Task: estimate the HSE06 result for SnSiO4 in C2221, no. 20.
Answer: calculated E_gap 4.89 eV

Task: estimate the HSE06 result for HfPtPdCu in I-4m2, no. 119 ((001) plane strained biaxially by +2.4%).
Answer: calculated E_gap 0.00 eV

Q: What does DD-r2SCANH give for 2H-silicon carbide in P63mc, no. 186 (shear strain of +3% between the [1-100] and [11-20] directions)?
A: The calculated E_gap is 3.40 eV.
In the lab, unstrained SiC (2H, P63mc) shows a band gap of 3.2 eV.

Q: What does r2SCAN give for Y3LuGa2B2 in Cm, no. 8?
A: The calculated E_gap is 0.00 eV.

Q: What does N12-SX give for MgTiSe3 in R-3, no. 148?
A: The calculated E_gap is 1.08 eV.

Task: estimate the r2SCAN+SOC result for CaLaRu2Sn2 in P4mm, no. 99 ((001) plane strained biaxially by +4.5%).
Answer: calculated E_gap 0.00 eV

Q: What does WC give for GePb2Te3 in P-3m1, no. 164 (6 GPa)?
A: The calculated E_gap is 0.29 eV.

Q: What does LAK give for Cs2FeCdC6N6 in Fm-3m, no. 225 (8 GPa)?
A: The calculated E_gap is 4.83 eV.

Q: What does r2SCAN give for Ta2CoAl3 in R-3m (at 2.5 GPa)?
A: The calculated E_gap is 0.00 eV.

Q: What does M08-SO give for Li2InGaSeTe3 in P1, no. 1 (6 GPa)?
A: The calculated E_gap is 2.70 eV.

Task: estimate the HSE06 result for ScTeH in P-6m2.
Answer: calculated E_gap 1.17 eV

Task: estimate the optB86b-vdW result for Rb2AuCl in Cmcm, no. 63 (uniaxial [010] strain of +2.4%, laterally clamped).
Answer: calculated E_gap 0.52 eV

Q: What does HISS give for TiNbGe in Pmm2?
A: The calculated E_gap is 0.00 eV.

Q: What does HISS give for InGa4As2Sb3 in Imm2 (+2% biaxial strain in the (001) plane, other dimensions held)?
A: The calculated E_gap is 0.63 eV.

Task: estimate the HISS result for AgZn2GaO4 in I-42m, no. 121.
Answer: calculated E_gap 2.56 eV

Task: estimate the HSE06 result for CaAg2In in I4/mmm, no. 139.
Answer: calculated E_gap 0.00 eV

Q: What does r2SCAN give for Ba4SbICl4 in Cm, no. 8?
A: The calculated E_gap is 1.86 eV.

Task: estimate the LDA result for L12 MnNi3 in Pm-3m (+1% uniaxial strain along [110]).
Answer: calculated E_gap 0.00 eV
When unstrained MnNi3 (ordered fcc, Pm-3m) is measured, the band gap is 0 eV (metallic, no gap).

Task: estimate the DD-RSH-CAM result for LaAgO3 in Ama2, no. 40.
Answer: calculated E_gap 3.59 eV

Task: estimate the LDA result for Sn3GeSe4 in Cm, no. 8.
Answer: calculated E_gap 0.41 eV

Task: estimate the r2SCAN result for BeCdSeTe in I212121, no. 24.
Answer: calculated E_gap 1.82 eV

Task: estimate the LDA result for 1T-hafnium diselenide ((0001) plane strained biaxially by -2.4%).
Answer: calculated E_gap 0.00 eV
As measured, unstrained HfSe2 (P-3m1) has a band gap of 1.13 eV.

Q: What does MS-PBEl give for MgMo2O4 in Fd-3m (at 9 GPa)?
A: The calculated E_gap is 0.00 eV.

Task: estimate the WC result for LiCd2GaS4 in I-42m, no. 121.
Answer: calculated E_gap 1.87 eV

Task: estimate the r2SCAN+D3(BJ) result for HfSn2S6 in R-3, no. 148 (0.5 GPa).
Answer: calculated E_gap 0.90 eV

Task: estimate the PBEsol result for CrGeSTe in R-3m, no. 166.
Answer: calculated E_gap 0.00 eV

Task: estimate the mBEEF result for Rb2InSbI6 in R3, no. 146 (1 GPa).
Answer: calculated E_gap 0.38 eV

Q: What does HSE06 give for RbYIn2Cl6 in R3, no. 146?
A: The calculated E_gap is 4.33 eV.

Q: What does LDA give for Hg2SnTe2Se2 in P2, no. 3 (6 GPa) (remark: doubtful: the gap is so narrow that the bands may be crossed or inverted)?
A: The calculated E_gap is 0.07 eV.

Q: What does HSE06 give for Al2GeO5 in Cmcm, no. 63?
A: The calculated E_gap is 6.04 eV.

Q: What does HSEsol give for 2H-tungsten diselenide (-3% uniaxial strain parallel to [11-20])?
A: The calculated E_gap is 1.46 eV.
In experiments on WSe2 (P63/mmc), the band gap is 1.2 eV (n-type).

Task: estimate the r2SCAN+rVV10 result for gallium monochloride (GaCl) in C2/m, no. 12 (shear strain of +1.2% between the [100] and [010] directions).
Answer: calculated E_gap 0.74 eV